When CH3OH oxidative addition at the iridium center of Ir(acac)(CO)2 yielding IrH(CH3O)(acac)(CO)2 in the gas phase (acac: acetylacetonate) is calculated with ωB97X-D3(BJ), the reaction entropy at 298 K and 1 bar is -165.1 J/(mol K) and the zero-point contribution to the reaction enthalpy is -0.2 kJ/mol.

When CO-covered Si-terminated MnP-type RhSi(011) (cell setting b < a < c) (supercell area of 1.58 nm²) is calculated with rev-vdW-DF2, the work function (10.1 per nm²) is 5.09 eV, the mean Bader charge per adsorbate (10.1 per nm²) is -0.32 e, the work function (10.7 per nm²) is 5.10 eV, the mean Bader charge per adsorbate (10.7 per nm²) is -0.31 e, the work function (11.4 per nm²) is 5.08 eV and the mean Bader charge per adsorbate (11.4 per nm²) is -0.30 e.

When HF on hydroxylated h-La2O3(0001) (10.0 OH/nm²) (coverage 0.83 per nm², reacted: split into F (on La) and H (on O), 1 F-H bond opened) is calculated with r²SCAN+rVV10 (remark: not checked against measurements; one of several forms of this termination; the surface is metastable, as it has a lower form; other products may be lower), the reactive adsorption energy from the gas (negative if exothermic) is -1.75 eV.

When an isolated Rb⁰–Re⁰ atom pair (lowest-lying state found, measured from the free-atom dissociation limit) is calculated with scalar-relativistic ωB97M-V (remark: not checked against measurements; lacks spin-orbit coupling, which matters here), the interaction energy (3 Å apart) is 0.011 eV.

When an isolated Si⁰–V⁰ atom pair (lowest-energy electronic state found) is calculated with scalar-relativistic r²SCAN, the energy of the next electron configuration found above the lowest (0.7 Å apart) is 0.57 eV, the energy of the next electron configuration found above the lowest (0.8 Å apart) is 0.05 eV, the energy of the next electron configuration found above the lowest (0.9 Å apart) is 0.09 eV, the energy of the next electron configuration found above the lowest (1 Å apart) is 0.80 eV, the energy of the next electron configuration found above the lowest (1.2 Å apart) is 0.80 eV and the energy of the next electron configuration found above the lowest (1.3 Å apart) is 0.13 eV.

We ran ωB97M-V/SMD//B3LYP-D4 with no outer waters on the formation of [GeF(OH)4]⁻ and H2O from [Ge(OH)5]⁻ and HF in aqueous media (remark: not checked against measurements, and ωB97M-V/SMD's mean absolute error on binding constants is 8.1 log units) and found that its log10 of the equilibrium constant at 25 °C is 10.2 and its standard Gibbs energy of reaction at 25 °C is -58.5 kJ/mol.

We ran rev-vdW-DF2 on a single ruthenium atom substituted into the molybdenum lattice 4.6 Å beneath the (100) face (remark: this method missed its lab check on pure metals) and found that its substitution energy (Ru taken from solid Ru, Mo returned to solid Mo) is 0.40 eV.

We ran B3LYP-D4/C-PCM on hydrolysis of the Si–O bond in the SiO2 cluster model Si(OSiH3)2(OCH3)-OSiH3 by H2O in aqueous solution (extra explicit H2O: 3, medium: pure water, mechanism: associative) (remark: this method missed its lab check) and found that its Gibbs energy rise at 25 °C (between the two points that set ωB97M-V's barrier) is 91.7 kJ/mol.

When W(CO)6 on an isolated monolayer of MoS2 (molecular adsorbate, areal density 0.72 nm⁻²) is calculated with r²SCAN+rVV10, the shortest nonbonded distance from adsorbate O to surface S is 3.39 Å.

When Mo on W's site in amorphous WN (mean over sites) is calculated with RPBE on r²SCAN geometries (remark: not checked against measurements; a learned potential made the glass; sites were chosen for an easy hop of the host's atom), the binding energy to a neighbouring W vacancy (positive if they attract) is -0.16 eV, the barrier to hop into a neighbouring W vacancy is 1.05 eV and the activation energy of the vacancy hop relative to W's own (barrier difference less binding) is 0.04 eV.

We ran one-shot HSE06 on r²SCAN+rVV10 orbitals and geometries on an isolated slab with 8 metal-atom layers built from bulk P21/c ZrO2 in the (011) orientation (2 O per face in a 38 Å² surface unit cell, each replaced with 2 F) (remark: this method missed its lab check; the k-mesh can miss a band edge) and found that its ionisation energy (from the bulk band edge, mean of both faces) is 10.30 eV.

We ran r²SCAN on r²SCAN+rVV10 geometries on an N atom (bonded to 2 C and Si, and to Cu of the surface) of intact adsorbed SiMe3(NMe2) on clean Cu(111) surface (surface coverage 1.14 nm⁻²) and found that its Bader charge of N (ground state) is -1.44 e.